DFT results

r²SCAN+rVV10 gives NiTi2Te5 in P-3m1 a volume per atom of 25 Å³ per atom. r²SCAN+U predicts that Cs2SrFe12O20 in Fm-3 has a volume per atom of 16 Å³ per atom. r2SCAN gives BaLa₅Ga₃ in P4 a volume per atom of 34 Å³ per atom. r²SCAN+rVV10 predicts that TiMn3RuP4 in P21/m has a volume per atom of 14 Å³ per atom. r2SCAN gives MgCoNi in Imma a volume per atom of 13 Å³ per atom. r²SCAN+U+rVV10 gives Cu₂CoSbO₅ in P1̄ a volume per atom of 12 Å³ per atom. r²SCAN+rVV10 predicts that RuSi₂As₄ in Pbca (no spin) has a volume per atom of 19 Å³ per atom. r2SCAN predicts that YTa3N6 in P63/m has a volume per atom of 12 Å³ per atom. r2SCAN gives Sc₂ZrTaN₅ in C2/m a volume per atom of 13 Å³ per atom. r²SCAN+rVV10 gives AuSb₂O₆ in P1̄ a volume per atom of 12 Å³ per atom. r2SCAN predicts that Ni₆ZnSn in P6̄m2 has a volume per atom of 12 Å³ per atom. r2SCAN gives Sc₄Mg₃Ag₃ in Cmmm a volume per atom of 21 Å³ per atom. r2SCAN gives Cr₂MnGe in P4/nmm a volume per atom of 14 Å³ per atom. r2SCAN predicts that Co2AsP in P21/m has a volume per atom of 12 Å³ per atom. r²SCAN+U gives InTiF₄ in Cmcm a volume per atom of 16 Å³ per atom. r²SCAN+rVV10 predicts that PdAl2O4 in P2/m has a volume per atom of 10 Å³ per atom.